ωB97M-V/SMD//B3LYP-D4 predicts that the aqueous cleavage of the Hf-N bond of Hf(NH2)3-NHHf(NH2)3 (a cluster model of a nitrogen-rich nitride of Hf) by H2O2 (keeping its O-O bond) (pathway with the entering group first bound to the metal, at 1 M etchant with 3 more explicit waters) (remark: this method missed its lab check; the change with temperature is unreliable; rough, as its top isn't a saddle; the metal has fewer neighbors than in many solids, so may react far more easily than its film; the metal may hold too few waters; ωB97M-V's barriers on metals are below measured ones; forms with a further bridge, which can be much lower, were left out) has a log10 of the Eyring rate per bond in s⁻¹ (80 °C, 1 mol/L of etchant) of 5.1.
PBEsol ΔSCF on r2SCAN geometries gives a defect pair of a N-on-O substitution and a P-on-Si substitution in hafnon (HfSiO4) (charge 0, atom: P with 1 N at 1.55 Å and 3 O at 1.57 to 1.58 Å, part of the defect) (remark: such values missed their lab check, which had only other elements) a core-level P 2p binding-energy shift (relative to P on Si's site at charge +1) of -1.39 eV.
r2SCAN+rVV10 gives one cadmium atom on free-standing monolayer 1H-WS2 with oxygen in place of one sulfur of the upper face (remark: not checked against measurements) a barrier to pass through the sheet from where it lands (from above) of 8.34 eV and a barrier to pass through the sheet from where it lands (from below) of 8.16 eV.
r2SCAN+rVV10 gives a single Bi adatom on monolayer MoTe2 a distance to the nearest Te atom (at its lowest site) of 3.57 Å, a height above the clean surface's outermost atom (at its lowest site) of 2.93 Å, a Bader charge (at its lowest site) of 0.08 e and a magnitude of its Hirshfeld spin moment (at its lowest site) of 2.37 μB.
harmonic transition-state theory on optB88-vdW//rev-vdW-DF2 gives the reaction Ru(acac)2(CO)2* → Ru(acac)(CO)2* + acac* on Ru(0001) precovered with 5.0 O per nm² (1.59 nm² cell, acac: acetylacetonate) (remark: the same calculation in rev-vdW-DF2 missed its lab check on clean surfaces' barriers; a lower path may have been missed; any barrier to entering the layer is left out; DFT didn't follow the whole path; may be too fast, as any rise to the separated fragments isn't counted) a log10 of the reaction probability per collision from the gas (300 °C, if the layer doesn't block it) of 0.0.
PBEsol on HSE06 geometries gives a defect pair of a C-on-O substitution and a Zn-on-Al substitution in alpha-Al2O3 in R-3c, No. 167 (q = -1, S = 1, approximate C1 symmetry) a net spin on all the Al atoms of 0.14 electrons, a net spin on all the C atoms of 1.32 electrons, a net spin on all the O atoms of 0.44 electrons and a net spin on all the Zn atoms of 0.10 electrons.
ωB97M-V//ωB97X-D3(BJ) gives the gas-phase proton-transfer reaction SiF2(CH3)2 + HF → SiF3CH3 + CH4 a reaction enthalpy at 298 K of -148.8 kJ/mol, a Gibbs energy of reaction at 100 °C and 1 bar of -145.3 kJ/mol, a Gibbs energy of reaction at 200 °C and 1 bar of -144.0 kJ/mol, a Gibbs energy of reaction at 300 °C and 1 bar of -142.5 kJ/mol and a Gibbs energy of reaction at 400 °C and 1 bar of -140.8 kJ/mol.
r2SCAN+rVV10 on rescaled rev-vdW-DF2 geometries gives atomic phosphorus incorporated interstitially just below the (100)-oriented Ir surface (P: 1.7 at./nm², strongest-binding site ≤ 2.15 Å deep) (remark: the same calculation in rev-vdW-DF2 missed its lab check on pure metals; the real surface reconstructs, unlike this one; a host atom moved far off its site) an absorption energy (P taken from gaseous PH3 minus 3/2 H2, negative if exothermic) of -0.11 eV.
r²SCAN gives an O atom (bonded to 1 Ga and 3 Zn; 2.99 Å from the defect) at an O vacancy (charge 0; the missing O was bonded to 4 Zn; nearest metals Zn at 1.6 Å, Zn at 1.8 Å, Zn at 1.9 Å, Zn at 2.6 Å and Ga at 3.5 Å) in amorphous multicomponent oxide with In, Ga and Zn cations in a mole ratio of 1:3:6 (remark: not checked against measurements; a learned potential made the glass; with the core hole its sign may differ) an initial-state O 1s binding-energy shift (relative to its element's mean in the defect-free film) of -0.42 eV and an initial-state O 1s binding-energy shift (relative to the same atom without the defect) of 0.01 eV.
r2SCAN+rVV10//rev-vdW-DF2 predicts that adsorbed AlH2Cl → adsorbed AlH2 + adsorbed Cl on θ-CuAl2(101) with Al/Cu termination (remark: this method puts whole depositions too far uphill) has a reaction energy (each species adsorbed separately) of 0.01 eV.
LAK on r2SCAN geometries gives an O atom (bonded to 2 In and 2 Zn; to 1 In and 3 Zn without the defect; 1.57 Å from the defect) at an O vacancy (charge +2; the missing O was bonded to 2 In and 2 Zn; nearest metals Zn at 1.9 Å, In at 1.9 Å, Zn at 2.0 Å, In at 2.5 Å and Zn at 3.0 Å) in amorphous In-Zn oxide (In:Zn = 1:2) (remark: such values missed their lab check; a learned potential made the glass) a quadrupole coupling C_Q of ¹⁷O of -2.37 MHz.
r2SCAN+rVV10//rev-vdW-DF2 predicts that the reaction Si2H6* → SiH3SiH2* + H* on Si-terminated C54-TiSi2(111) precovered with 1.7 C6H6 per nm² (1.82 nm² cell) (remark: the same calculation in rev-vdW-DF2 missed its lab check on clean surfaces' barriers; the clean surface's value is doubtful; the clean surface's cell may differ in width) has an energy of the transition state less that on the clean surface, both relative to the gas of -0.03 eV.
rev-vdW-DF2 predicts that outward diffusion of N at the Co/Si-terminated CoSi(100) surface (the most weakly bound atom of an adsorbed layer of 10.3 N atoms/nm² (8 per cell), with the others left on the surface, from its most stable site up to 2.15 Å deep to that on the surface) (remark: not checked against measurements; metastable, as a structure with a displaced host atom lies lower; a whole plane shifted sideways, so it may depend on the slab's size; the saddle leads to a state with a displaced host atom; not the effective barrier, as the route passes a lower minimum that would trap the atom) has an energy of the saddle point relative to the starting site (without zero-point energy) of 0.53 eV.
r²SCAN gives near-interfacial V_O defect with one H atom added, a-Hf0.5Zr0.5O2 on a-SiO2 (1.2 Å into the a-Hf0.5Zr0.5O2 from interface 1) (remark: one site in one model; not checked against measurements) a binding energy (positive if bound) relative to a free H atom (charge +1 before and after) of 3.70 eV and a binding energy (positive if bound) relative to a free H atom (Fermi level at the CBM of amorphous Hf0.5Zr0.5O2) of 2.53 eV.
optB88-vdW on rev-vdW-DF2 geometries gives an ordered monolayer of the thiol C10H5F17S (R-SH → RS* + ½ H2, R = 1H,1H,2H,2H-perfluorodecyl) on bare CoSi2(111), ending in a Si-Co-Si trilayer (coverage 3.28 molecules nm⁻², 2 per surface cell) (remark: not checked against measurements; noisy by about 0.05 eV) a work function of the uncoated surface of 5.32 eV.
rev-vdW-DF2 predicts that an adsorbed Cl atom on Si-terminated tetragonal WSi2(112) in the presence of preadsorbed F (14.5 atoms nm⁻²) (supercell area of 1.24 nm²) (remark: this method missed its lab check on clean surfaces; the surface itself rearranges; the layer rearranges into a lower form than its reference; the layer has a lower arrangement that the search missed; may include a further rebuilding of the surface) has an adsorption energy (negative if bound) of -2.76 eV.